Calculated properties

ZrMnRh2 (P4/mmm) / revTPSS / net magnetic moment 0.0 μB/atom
Ti4Ag3AuCd8 (I4/mmm) / PBEsol / net magnetic moment 0.3 μB/atom
IrRh2Fe3Co2 (Fmmm) / MGGAC / net magnetic moment 1.8 μB/atom
CrSn12 (Im-3) / AM05 / net magnetic moment 0.2 μB/atom
TiMnAg6 (P4/mmm) / BEEF-vdW / net magnetic moment 0.8 μB/atom
Mg2Mn2S3Te (Cm), magnetic moments in a 120° spiral / HSE06 / net magnetic moment 0.0 μB/atom
PuAl3 (Pm-3m), +3% biaxial strain parallel to (001) / r2SCAN+SOC / net magnetic moment 0.0 μB/atom
HfVSn2S8 (P3m1), +1% biaxial strain in the (0001) plane, other dimensions held / LDA (remark: doubtful: the smearing may have much effect on the result) / net magnetic moment 0.1 μB/atom
ScCr2Ge2 (I4/mmm), (001) plane strained biaxially by -1.5%, remaining dimensions unchanged / r²SCAN / net magnetic moment 0.0 μB/atom
ZrFe2In (P4/mmm) / r2SCAN+SOC / net magnetic moment 0.8 μB/atom
FeAl5 (P-62m), ↑↓↑↓ spin stacking of (0001) planes / PBEsol / net magnetic moment 0.0 μB/atom
ZrCo2In (Fm-3m) / PBEsol / net magnetic moment 0.3 μB/atom
RbNaMoF6 (P312) / r²SCAN / net magnetic moment 0.2 μB/atom
CoNi5 (P-62m), (0001) plane strained biaxially by +2%, remaining dimensions unchanged / PBEsol / net magnetic moment 0.8 μB/atom
BaRhSO6 (P312), shear strain of +0.75% between the [0001] and [11-20] directions / PBEsol / net magnetic moment 0.1 μB/atom
Mn2CoSn3 (Cmmm) / r²SCAN / net magnetic moment 1.3 μB/atom